formula & case & method & calculated min. direct gap [eV] & observed \\
\hline
cubic hafnium dioxide & pressurized to 6 GPa & r²SCAN & 4.420 & HfO2 (phase not stated) at ambient pressure: smallest direct gap = 5.9 eV \\